ωB97X-D3(BJ) run on gaseous SiFCl⁺, doublet, cation of: chlorofluorosilylene finished: R_Si–F = 1.546 angstrom, R_Si–Cl = 1.951 angstrom, angle between the Si–Cl and Si–F bonds = 121 °
ωB97X-D3(BJ) run on gaseous SiF2(NEt2)⁺, singlet, cation of: (diethylamido)difluorosilicon finished: distance from the silicon centre to a ligand fluorine atom = 1.543 angstrom, R_Si–N = 1.613 angstrom, F–Si–F angle = 114 °, angle between the Si–F and Si–N bonds = 123 °
ωB97X-D3(BJ) run on exit-channel complex of the gas-phase WOF4 + SiH2Cl2 → WOClF3 + SiH2ClF ligand exchange, multiplicity = 1 finished: d(Si–F) for the bond formed by the reaction = 1.64 angstrom, Mayer bond order of the new Si–F bond made by the reaction = 0.91
ωB97X-D3(BJ) run on metathesis reaction SiF4 + Al(CH3)2Cl → SiClF3 + Al(CH3)2F in the gas phase finished: distance between the Si and F atoms of the reacting bond in the first reactant = 1.57 angstrom, MBO of the reacting Si–F bond in reactant 1 = 1.20, Hirshfeld charge of Si in the first reactant = 0.69 e, reacting Al-Cl bond distance in reactant 2 = 2.11 angstrom, Mayer's bond order for the reacting aluminum-chlorine bond in the second-listed reactant = 1.14, Hirshfeld charge at the Al center of the second reactant = 0.58 e